Computed values

Calculations on the (100) surface of Hf5C4N in C2/m (9.4 Å film) with r2SCAN+D3(BJ) yield an electronic density of states near the Fermi level (within about 0.2 eV) of 0.429 states/eV per atom. With DFT (LDA), we obtain for the (001) face of Mg2Sc2Zr in I4/mmm, no. 139 (11.0 Å film) an electronic density of states near the Fermi level (within about 0.2 eV) of 1.181 states/eV per atom. Calculations on NbMo2S2Se4 in Cm, no. 8 with rVV10 yield an electronic density of states near the Fermi level (within about 0.2 eV) of 0.427 states/eV per atom. With DFT (PBEsol), we obtain for a slab model of the (110) surface of Y2NiZn (about 10 Å thick) an electronic density of states near the Fermi level (within about 0.2 eV) of 0.776 states/eV per atom.